Calculated properties

Crystal, Case, Theory, Remark, Result
shorted MIM capacitor with a wurtzite GaN(0001) dielectric and Al(111) electrodes, "8 cation planes thick, fcc Al strained to fit the film, single domain, planes counted from the interface that the polarization points away from", r2SCAN+rVV10, not checked against measurements; an electrode reconstructed; an interface reacted, electronic density of states D(EF) in cation layer 7 0.011 per eV per cation; electronic density of states D(EF) in cation layer 8 0.064 per eV per cation
ferroelectric Pca2_1 Hf0.5Zr0.5O2(001) film sandwiched between Ti-terminated TiN(111) electrodes under short-circuit conditions, "8 cation planes thick, ordered alloy, rock-salt TiN strained to fit the film, abrupt single-domain model, polarization counted from cubic fluorite, with 1 O added for each outermost cation at its top interface, polarized toward the top interface, planes counted from the interface that the polarization points away from", r2SCAN+rVV10, not checked against measurements, electronic density of states D(EF) in cation layer 7 0.023 per eV per cation; electronic density of states D(EF) in cation layer 8 0.11 per eV per cation
"HfO2(001) thin-film capacitor (polar Pca21 phase, VO2-terminated SrVO3(001) electrodes, short-circuited)", "8 cation planes thick, cubic perovskite SrVO3 strained to fit the film, abrupt single-domain model, polarization counted from cubic fluorite, planes counted from the interface that the polarization points away from", r2SCAN+rVV10, not checked against measurements; the electrode is strained by up to 7.2%; an electrode reconstructed, electronic density of states D(EF) in cation layer 7 0.0070 per eV per cation; electronic density of states D(EF) in cation layer 8 0.062 per eV per cation
a shorted capacitor of tetragonal (P4mm) BaTiO3 (001) between NiO2-ended LaNiO3(001) electrodes, "17 cation planes thick, ending in BaO, cubic perovskite LaNiO3 strained to fit the film, abrupt single-domain model, planes counted from the interface that the polarization points away from", r2SCAN+rVV10, not checked against measurements, electronic density of states D(EF) in cation layer 7 2.1e-05 per eV per cation; electronic density of states D(EF) in cation layer 8 4.2e-05 per eV per cation; electronic density of states D(EF) in cation layer 9 2.1e-06 per eV per cation; electronic density of states D(EF) in cation layer 10 4.8e-05 per eV per cation; electronic density of states D(EF) in cation layer 11 2.4e-06 per eV per cation; electronic density of states D(EF) in cation layer 12 0.00035 per eV per cation
metal-ferroelectric-metal stack of (001)-oriented P4mm PbTiO3 and Pd(001) electrodes at zero bias, "16 cation planes thick, ending in TiO2 below and PbO above, fcc Pd strained to fit the film, abrupt single-domain model, polarized away from the top interface, planes counted from the interface that the polarization points away from", r2SCAN+rVV10, not checked against measurements, electronic density of states D(EF) in cation layer 7 8.5e-05 per eV per cation; electronic density of states D(EF) in cation layer 8 3.3e-05 per eV per cation; electronic density of states D(EF) in cation layer 9 1.2e-05 per eV per cation; electronic density of states D(EF) in cation layer 10 4.4e-05 per eV per cation; electronic density of states D(EF) in cation layer 11 5.6e-05 per eV per cation; electronic density of states D(EF) in cation layer 12 0.00086 per eV per cation
tetragonal (P4mm) PbTiO3(001) sandwiched between SrO-terminated SrRuO3(001) electrodes under short-circuit conditions, "9 cation planes thick, ending in TiO2, cubic perovskite SrRuO3 strained to fit the film, abrupt single-domain model, polarity named as it started, planes counted from the interface that the polarization points away from", r2SCAN+rVV10, not checked against measurements; the film lost most of its polarization as it relaxed, electronic density of states D(EF) in cation layer 7 0.00023 per eV per cation; electronic density of states D(EF) in cation layer 8 0.0017 per eV per cation; electronic density of states D(EF) in cation layer 9 0.013 per eV per cation
a shorted capacitor of tetragonal (P4mm) BaTiO3 (001) between SrO-ended SrRuO3(001) electrodes, "21 cation planes thick, ending in TiO2, cubic perovskite SrRuO3 strained to fit the film, abrupt single-domain model, planes counted from the interface that the polarization points away from", r2SCAN+rVV10, not checked against measurements, electronic density of states D(EF) in cation layer 7 3e-06 per eV per cation; electronic density of states D(EF) in cation layer 8 5.6e-08 per eV per cation; electronic density of states D(EF) in cation layer 9 2e-07 per eV per cation; electronic density of states D(EF) in cation layer 10 4.4e-09 per eV per cation; electronic density of states D(EF) in cation layer 11 1.4e-07 per eV per cation; electronic density of states D(EF) in cation layer 12 8.1e-09 per eV per cation
a shorted capacitor of polar (Pca21) HfO2 (001) between CoAl(110) electrodes, "8 cation planes thick, CsCl-type CoAl strained to fit the film, abrupt single-domain model, polarization counted from cubic fluorite, planes counted from the interface that the polarization points away from", r2SCAN+rVV10, not checked against measurements; the electrode is strained by up to 7.3%, electronic density of states D(EF) in cation layer 7 0.0039 per eV per cation; electronic density of states D(EF) in cation layer 8 0.069 per eV per cation